monoclinic PbTi$_3$O$_7$(001) with a cubic TiRu(111) overlayer was studied in r²SCAN+rVV10 with HSE06 band edges (remark: this method failed a lab check: a barrier's change between two metals on one substrate), where its Schottky barrier Φ$_n$ equals 0.95 eV and its Schottky barrier Φ$_p$ equals 2.34 eV.

the ZrSi–BP(001) interface was studied in r²SCAN with HSE06 band edges (remark: this method failed a lab check: a barrier's change between two contacts on one III–V crystal; this method failed a lab check: a barrier's change between two nitrides or other such compounds on Si or Ge), where its Schottky barrier Φ$_n$ equals 0.94 eV and its Schottky barrier Φ$_p$ equals 1.00 eV.

the Yb$_3$Si$_5$–4H-SiC(0001) interface was studied in r²SCAN with HSE06 band edges (remark: this method failed its lab check), where its Schottky barrier Φ$_n$ equals 1.27 eV and its Schottky barrier Φ$_p$ equals 1.87 eV.

Within r²SCAN with HSE06 band edges, AuGa2 on Cd2SeTe(110) (remark: this method failed a lab check: a barrier's change between two contacts on one III–V crystal; this method failed a lab check: a barrier's change between two nitrides or other such compounds on Si or Ge) is found to have a Schottky barrier Φ$_n$ of 0.02 eV and a Schottky barrier Φ$_p$ of 1.08 eV.

the CoSn$_2$–GaN(10$\bar{1}$0) interface was studied in r²SCAN with HSE06 band edges (remark: this method failed its lab check), where its Schottky barrier Φ$_n$ equals 1.13 eV and its Schottky barrier Φ$_p$ equals 2.03 eV.

Within r²SCAN+rVV10 with HSE06 band edges, the hexagonal Co (0001)/LiCoO2 (0001) interface (remark: this method failed a lab check: a barrier's change between two metals on one substrate) is found to have a Schottky barrier Φ$_n$ of 2.49 eV and a Schottky barrier Φ$_p$ of 1.76 eV.

Within r²SCAN with HSE06 band edges, Ti3Cu4 on diamond(001) (remark: this method failed its lab check) is found to have a Schottky barrier Φ$_n$ of 3.93 eV and a Schottky barrier Φ$_p$ of 1.36 eV.

Within r²SCAN+rVV10 with HSE06 band edges, cubic BeS(110) with a tetragonal MnPd(110) overlayer (remark: this method failed a lab check: a barrier's change between two metals on one substrate) is found to have a Schottky barrier Φ$_n$ of 1.66 eV and a Schottky barrier Φ$_p$ of 2.42 eV.

Within r²SCAN with HSE06 band edges, the AuIn$_2$–AlGaN$_2$(10$\bar{1}$0) interface (remark: this method failed its lab check) is found to have a Schottky barrier Φ$_n$ of 2.19 eV and a Schottky barrier Φ$_p$ of 2.00 eV.

I4/mcm CuAl2(101) on Fm-3m NiO(100) was studied in r²SCAN+rVV10 with HSE06 band edges (remark: this method failed a lab check: a barrier's change between two metals on one substrate), where its Schottky barrier Φ$_n$ equals 2.29 eV and its Schottky barrier Φ$_p$ equals 2.34 eV.

the ScAg–AlN(10$\bar{1}$0) interface was studied in r²SCAN with HSE06 band edges (remark: this method failed its lab check), where its Schottky barrier Φ$_n$ equals 2.63 eV and its Schottky barrier Φ$_p$ equals 2.98 eV.

Within r²SCAN with HSE06 band edges, the LaSn$_3$–H-terminated diamond(100) interface (remark: this method failed its lab check) is found to have a Schottky barrier Φ$_n$ of 4.12 eV and a Schottky barrier Φ$_p$ of 1.17 eV.

the LaC$_2$–SiGe(110) interface was studied in r²SCAN with HSE06 band edges (remark: this method failed its lab check), where its Schottky barrier Φ$_n$ equals 0.69 eV and its Schottky barrier Φ$_p$ equals 0.35 eV.

the VN–AlN(000$\bar{1}$) interface was studied in r²SCAN with HSE06 band edges (remark: this method failed its lab check), where its Schottky barrier Φ$_n$ equals 3.11 eV and its Schottky barrier Φ$_p$ equals 2.50 eV.

Within r²SCAN with HSE06 band edges, Gd3Si5 on InAlP2(001) (remark: this method failed a lab check: a barrier's change between two contacts on one III–V crystal; this method failed a lab check: a barrier's change between two nitrides or other such compounds on Si or Ge; 4f levels left out) is found to have a Schottky barrier Φ$_n$ of 1.04 eV and a Schottky barrier Φ$_p$ of 1.19 eV.

the Yb–BeTe(110) interface was studied in r²SCAN with HSE06 band edges (remark: this method failed a lab check: a barrier's change between two contacts on one III–V crystal; this method failed a lab check: a barrier's change between two nitrides or other such compounds on Si or Ge), where its Schottky barrier Φ$_n$ equals 0.92 eV and its Schottky barrier Φ$_p$ equals 1.49 eV.

trigonal Si$_3$N$_4$(10$\bar{1}$0) with a monoclinic Pt$_3$Si(10$\bar{1}$) overlayer was studied in r²SCAN+rVV10 with HSE06 band edges (remark: this method failed a lab check: a barrier's change between two metals on one substrate), where its Schottky barrier Φ$_n$ equals 4.37 eV and its Schottky barrier Φ$_p$ equals 1.77 eV.

Pm-3m LaPd3(100) on R-3m AgInO2(01-12) was studied in r²SCAN+rVV10 with HSE06 band edges (remark: this method failed a lab check: a barrier's change between two metals on one substrate), where its Schottky barrier Φ$_n$ equals -0.39 eV and its Schottky barrier Φ$_p$ equals 2.01 eV.

the a-Ti$_{0.9}$Ba$_{0.1}$O$_{1.63}$N$_{0.18}$/4H-SiC interface was studied in r²SCAN with hybrid band edges (remark: a learned potential made the glass; this method failed a lab check: barrier for electrons), where its band offset CBM(Ti$_{0.9}$Ba$_{0.1}$O$_{1.63}$N$_{0.18}$) − CBM(4H-SiC) equals -0.527 eV.

Within r²SCAN with HSE06 band edges, the Nb$_3$Au–AlN(10$\bar{1}$0) interface (remark: this method failed its lab check) is found to have a Schottky barrier Φ$_n$ of 2.55 eV and a Schottky barrier Φ$_p$ of 3.06 eV.

Pm-3n V3Sb(110) on P-4m2 Ga2AsP(100) [zincblende (110)] was studied in r²SCAN+rVV10 with HSE06 band edges (remark: this method failed a lab check: a barrier's change between two metals on one substrate), where its Schottky barrier Φ$_n$ equals 1.30 eV and its Schottky barrier Φ$_p$ equals 0.46 eV.

Within r²SCAN+rVV10 with HSE06 band edges, single-layer GaSe in contact with CoSi$_2$(111) (remark: this method failed a lab check: a barrier's change between two contacts, against spectra) is found to have a Schottky barrier Φ$_n$ of 1.752 eV and a Schottky barrier Φ$_p$ of 1.236 eV.

ε-GaSe(0001) with a delafossite PtCoO$_2$(0001) overlayer was studied in r²SCAN+rVV10 with HSE06 band edges (remark: this method failed a lab check: a barrier's change between two metals on one substrate), where its Schottky barrier Φ$_n$ equals 0.84 eV and its Schottky barrier Φ$_p$ equals 0.94 eV.

Within r2SCAN meta-GGA, the Pd(001)/GaAs(001) interface (remark: an idealized interface; this method failed its lab check on Si and Ge) is found to have an electron SBH of 0.55 eV and a Schottky barrier height to p-type material, φ$_{Bp}$ of 0.41 eV.